First-principles data

trisodium antimonate (space group P2/c, no. 13), at 300 K; DFT (r2SCAN); median free path ℓ of the phonons that carry heat: 18 nm; median group velocity of heat-carrying phonons: 3.4 km s⁻¹; median relaxation time of heat-carrying phonons: 5.0 ps
Ca4P2Te (space group I-42d, no. 122); r²SCAN+rVV10; NN Ca–P separation: 2.84 Å; NN Ca–Te separation: 3.07 Å
Ba2GaSbS5 (space group Pnma); r²SCAN+rVV10; NN Ga–S separation: 2.21 Å; NN Sb–S separation: 2.44 Å; NN Ba–S separation: 3.24 Å
MgGa2GeN4 (space group I-42m, no. 121), n-type carriers; HSE06+SOC; Seebeck coefficient at 900 K and a carrier concentration of 1e+18 cm⁻³: -445 uV/K; Seebeck coefficient at 900 K and a carrier concentration of 1e+19 cm⁻³: -252 uV/K; Seebeck coefficient at 900 K and a carrier concentration of 1e+20 cm⁻³: -95 uV/K